Calculated properties

- Ge6SiC [Pm]: HSE06 (remark: doubtful: it includes the strain energy of another functional's geometry) energy of formation 0.34 eV per atom
- tetragonal NbTaTi [I4mm]: PET-OMat-S (machine-learned potential) energy of formation 0.06 eV per atom
- rhombohedral CoKSe2 [R3m]: PBEsol energy of formation -0.60 eV per atom
- Sr3V2O6 [I4/mmm]: r²SCAN+rVV10 energy of formation -2.94 eV per atom
- ZnP2Te [R3m]: r²SCAN+rVV10 (remark: doubtful: it includes the strain energy of another functional's geometry) energy of formation 0.05 eV per atom
- trigonal WZrS3Te [P3m1]: vdW-DF2 energy of formation -0.84 eV per atom
- orthorhombic Mn4Pr2Si3Ge [Amm2]: PBEsol (remark: doubtful) energy of formation -0.56 eV per atom
- hexagonal GaPtZr [P63/mmc]: HSE06 energy of formation -1.06 eV per atom
- cubic AuLi2Cl [Fm-3m]: HSE06 energy of formation -0.77 eV per atom
- orthorhombic Ga3Al2N3O3 [Pmm2]: r²SCAN+D3(BJ) energy of formation -1.65 eV per atom
- cubic Mg3PBr3 [Pm-3m]: PBEsol energy of formation -1.21 eV per atom
- tetragonal CuY2Ca [P4/mmm]: SCAN energy of formation -0.10 eV per atom